{"compound": "Ag8Rb7F24", "space_group": "Pm-3m, no. 221", "method": "r2SCAN", "magnetization M [μ_B/atom]": 0.00}
{"compound": "WV2O7", "space_group": "P63/mmc, no. 194", "method": "r²SCAN+U+rVV10", "remark": "the magnetic order is undecided", "magnetization M [μ_B/atom]": 0.00}
{"compound": "AlB3C3", "space_group": "Pnma, no. 62", "method": "r2SCAN", "magnetization M [μ_B/atom]": 0.00}
{"compound": "CuTaTe3", "space_group": "P2/m", "method": "r2SCAN", "magnetization M [μ_B/atom]": 0.00}
{"compound": "AlTcC2", "space_group": "P63/mmc, no. 194", "method": "r2SCAN", "magnetization M [μ_B/atom]": 0.00}
{"compound": "ScFe3O6", "space_group": "C2/c, no. 15", "method": "r²SCANh", "magnetization M [μ_B/atom]": 0.00}
{"compound": "TiPtYTe5", "space_group": "P4/nmm, no. 129", "method": "r²SCAN+rVV10", "magnetization M [μ_B/atom]": 0.00}
{"compound": "Fe3VScLu", "space_group": "R3m, no. 160", "method": "r2SCAN", "magnetization M [μ_B/atom]": 0.45}
{"compound": "Ga2Mg2O5", "space_group": "Pmma, no. 51", "method": "r2SCAN", "magnetization M [μ_B/atom]": 0.00}
{"compound": "Bi2SO5", "space_group": "Pc, no. 7", "method": "r²SCAN+rVV10", "magnetization M [μ_B/atom]": 0.00}
{"compound": "Mo3Bi", "space_group": "I4/mmm", "method": "r²SCAN+rVV10", "magnetization M [μ_B/atom]": 0.00}
{"compound": "AgNOF4", "space_group": "P4/ncc", "method": "r2SCAN", "magnetization M [μ_B/atom]": 0.00}
{"compound": "VAl2La2SrO9", "space_group": "I4/mmm, no. 139", "method": "HSE06", "remark": "the magnetic order is undecided", "magnetization M [μ_B/atom]": 0.07}
{"compound": "PbF", "space_group": "R-3m, no. 166", "method": "r²SCAN+rVV10", "magnetization M [μ_B/atom]": 0.14}
{"compound": "Mo9Ge", "space_group": "I41/a, no. 88", "method": "r2SCAN", "magnetization M [μ_B/atom]": 0.00}
{"compound": "UPaLiO6", "space_group": "Pbcn, no. 60", "method": "r2SCAN", "magnetization M [μ_B/atom]": 0.00}
{"compound": "GaTe3Cl4", "space_group": "P1, no. 1", "method": "r²SCAN+rVV10", "magnetization M [μ_B/atom]": 0.00}
{"compound": "BiSn2F", "space_group": "P1, no. 1", "method": "r²SCAN+rVV10", "magnetization M [μ_B/atom]": 0.00}
{"compound": "FeMnSi5", "space_group": "Amm2, no. 38", "method": "r2SCAN", "magnetization M [μ_B/atom]": 0.00}
{"compound": "Pd11Ni3Sb2", "space_group": "C2/m, no. 12", "method": "r2SCAN", "remark": "the magnetic order is undecided", "magnetization M [μ_B/atom]": 0.16}
{"compound": "elpasolite Rb2KScF6", "space_group": "Fm-3m", "method": "r2SCAN", "magnetization M [μ_B/atom]": 0.00}
{"compound": "Au2Mn2Te", "space_group": "P4/nmm, no. 129", "method": "r²SCAN+rVV10", "magnetization M [μ_B/atom]": 0.74}
{"compound": "Al5CaP3", "space_group": "Pm, no. 6", "method": "r2SCAN", "magnetization M [μ_B/atom]": 0.00}
{"compound": "LaAcCu2O6", "space_group": "R32", "method": "r²SCAN+U", "magnetization M [μ_B/atom]": 0.00}